Simulation summary

r2SCAN+D3(BJ) predicts that InGaS2Te (No. 9) has a reciprocal of the direction-averaged inverse hole effective mass of 0.744 m₀ and a maximum zone-centre phonon frequency ω_max of the modelled cell of 385.8 cm^-1.
r2SCAN gives InGa3BNP4 (Cm) a reciprocal of the direction-averaged inverse hole effective mass of 0.251 m₀ and a mixing enthalpy with respect to Cm Ga4BNP4 and Cm In4BNP4 of 16.18 meV atom⁻¹.
mBEEF predicts that Ga3SnCN3 (Pm) has a reciprocal of the direction-averaged inverse hole effective mass of 0.358 m₀.
r2SCAN+D3(BJ)-ATM predicts that SrInAlTe4 (No. 125) has a reciprocal of the direction-averaged inverse hole effective mass of 0.592 m₀.
WC gives Na2PbBr4 (No. 65) a reciprocal of the direction-averaged inverse hole effective mass of 1.328 m₀.
PBEsol gives RbKNa2Se2 (No. 99) (remark: doubtful) a reciprocal of the direction-averaged inverse hole effective mass of 1.191 m₀.
PBEsol predicts that KLaSeTe (No. 160) has a reciprocal of the direction-averaged inverse hole effective mass of 0.547 m₀, a Hill shear modulus of 17.76 GPa, a Young's modulus (Voigt–Reuss–Hill average) of 44.59 GPa, an elastic constant C11 of 60.68 GPa and an elastic constant C12 of 18.36 GPa.
PBEsol gives LaAlTe2 (No. 6) a reciprocal of the direction-averaged inverse hole effective mass of 0.126 m₀, a Hill shear modulus of 35.15 GPa, a Young's modulus (Voigt–Reuss–Hill average) of 86.92 GPa, a ν (Hill average) of 0.236 and a longitudinal wave velocity of the polycrystalline aggregate of 4.049 km s⁻¹.
r2SCAN+D3(BJ) gives Sr4PBiO (No. 107) (remark: doubtful) a reciprocal of the direction-averaged inverse hole effective mass of 0.361 m₀.
r2SCAN+D3(BJ)-ATM predicts that RbKAuBi (No. 40) has a reciprocal of the direction-averaged inverse hole effective mass of 1.200 m₀.
PBEsol predicts that Sr3BSbO3 (P63/mmc) (remark: doubtful) has a reciprocal of the direction-averaged inverse hole effective mass of 0.815 m₀.
PBEsol predicts that LiLuPdSn (No. 216) has a reciprocal of the direction-averaged inverse hole effective mass of 0.233 m₀, a Hill shear modulus of 54.36 GPa, a Young's modulus (Voigt–Reuss–Hill average) of 137.4 GPa, an elastic constant C11 of 139.7 GPa and an elastic constant C12 of 75.96 GPa.
PBEsol predicts that Be2Mg2Se3Te (R3m) has a reciprocal of the direction-averaged inverse hole effective mass of 0.388 m₀, a Hill shear modulus of 12.48 GPa, a Young's modulus (Voigt–Reuss–Hill average) of 34.73 GPa, an elastic constant C11 of 82.28 GPa and an elastic constant C12 of 34.16 GPa.
PBEsol+D3(BJ) gives Cs2Hg2Br2I3Cl (No. 6) (remark: doubtful) a reciprocal of the direction-averaged inverse hole effective mass of 2.021 m₀.
PBEsol predicts that Ag2InGaSSe3 (No. 1) (remark: doubtful: the gap is so narrow that the bands may be inverted) has a reciprocal of the direction-averaged inverse hole effective mass of 0.092 m₀.
TASK predicts that Li2SiSe3 (No. 9) (remark: doubtful) has a reciprocal of the direction-averaged inverse hole effective mass of 1.873 m₀.